Computed values

crystal & symmetry & functional & net magnetic moment [μB per atom] \\
\hline
Mo3B & P6322 & DFT-r2SCAN & 0.00 \\